{"compound": "free-standing HfO2 slab (parent phase: non-polar orthorhombic Pbcn, orientation: (111), cation layers: 5)", "system": "top and bottom surfaces each with 4 H2O added per 48 Å², Miller indices of the 4.9 × 5.7 × 5.2 Å cell", "method": "r2SCAN on r2SCAN+rVV10 geometries", "remark": "the same calculation in r2SCAN+rVV10 missed its lab check; the bare film is only metastable", "[E(slab + n H2O) − E(bare slab) − n E(H2O)]/n [eV]": -1.369}
{"compound": "freestanding (101)-oriented ZrO2 thin film 8 cation layers thick, cut from the ferroelectric orthorhombic Pca2_1 phase", "system": "polar axis ∥ c, biaxial strain ε = -1.5%, 1 × (OH⁻ on the +P face, H⁺ on the −P face) added per 36 Å² surface cell", "method": "r2SCAN on r2SCAN+rVV10 geometries", "remark": "not checked against measurements; the bare film is only metastable", "ΔE per surface charge pair added by H2O uptake, vs. the bare slab (negative if favorable) [eV]": -3.469}
{"compound": "freestanding (011)-oriented Hf0.5Zr0.5O2 thin film 4 cation layers thick, cut from the ferroelectric orthorhombic Pca2_1 phase", "system": "polar axis along c, alternating Hf and Zr planes, 3 H2O adsorbed on each surface and 1 H⁺ transferred from the positive to the negative surface per 37 Å² cell", "method": "LDA on r2SCAN+rVV10 geometries", "remark": "not checked against measurements; the bare film is only metastable", "change in total energy per cell when the adsorbate-free film takes up H2O (negative if stabilizing) [eV]": -11.514}